Computed values

With r²SCAN-L, we obtain for rhombohedral Hf2InN [R-3m] a volume of 16.8 Å³/atom.
Calculations on rhombohedral Ba2CoGa [R3m] (uniaxial [11-20] strain of +0.5%) with r²SCAN+rVV10 yield a volume of 34.5 Å³/atom.
With HSE06, we obtain for trigonal Co2Al2Si [P-3m1] (uniaxial [0001] strain of +2%) a volume of 12.6 Å³/atom.
With r2SCAN, we obtain for TiCo3Al2 [P4/mmm] a volume of 12.0 Å³/atom.
With LDA, we obtain for Sr2Cu3O5 [Cmmm] a volume of 12.6 Å³/atom.
With LAK, we obtain for tetragonal ordered BaSe0.5Te0.5 [P4/mmm] a volume of 41.9 Å³/atom.
With PET-OMat-S (machine-learned potential), we obtain for orthorhombic SnZn4Se5 [Imm2] (biaxially strained by -0.5% in the (001) plane) a volume of 26.0 Å³/atom.
With r²SCAN+D3(BJ), we obtain for TiSnS4 [P-3m1] a volume of 21.1 Å³/atom.
With r2SCAN, we obtain for orthorhombic Ba2Mn2FeCoP4 [C222] (under an applied pressure of 3 GPa) a volume of 17.4 Å³/atom.
Calculations on defect stannite ZnGa2Se4 with MACE-MPA-0 (machine-learned potential) yield a volume of 25.2 Å³/atom.
Calculations on Mg3V2O8 [R-3m] with PET-OMAD-S+D3(BJ) (machine-learned potential) yield a volume of 10.7 Å³/atom.
With r²SCAN-L, we obtain for rhombohedral CaZnGa2 [R-3m] a volume of 20.9 Å³/atom.
With MACE-MPA-0 (machine-learned potential), we obtain for cubic Y6AlGaCN [F-43m] a volume of 22.3 Å³/atom.
Calculations on trigonal HgMg3S2Te2 [P3m1] with WC yield a volume of 28.2 Å³/atom.
Calculations on rhombohedral BaSrPI [R3m] with r2SCAN yield a volume of 37.7 Å³/atom.
Calculations on MgAl2Si2 [P-3m1] with PET-OMAD-S (machine-learned potential) yield a volume of 18.8 Å³/atom.
With vdW-DF3-opt1, we obtain for monoclinic LiC2S2 [C2/m] a volume of 17.5 Å³/atom.
Calculations on orthorhombic CaMgAgAuZn [C222_1] with r²SCAN+SOC yield a volume of 21.0 Å³/atom.
Calculations on CdZnSn2Sb4 [I-4] (at 4.5 GPa) with r2SCAN yield a volume of 30.6 Å³/atom.
Calculations on cubic LiTiRhSi [F-43m] with LDA yield a volume of 12.6 Å³/atom.
With PET-OMat-S (machine-learned potential), we obtain for TiRhCuGa [F-43m] (-2.4% biaxial strain in the (111) plane) a volume of 13.8 Å³/atom.
With r2SCAN, we obtain for SrHOI [P63mc] a volume of 22.8 Å³/atom.
Calculations on monoclinic PtNiS4 [P2/m] with vdW-DF-cx (remark: doubtful: it relaxed to a cell whose proportions differ from the given one's by over 8%) yield a volume of 16.1 Å³/atom.
With HSE06, we obtain for K2PtAs2 [Cmcm] a volume of 28.8 Å³/atom.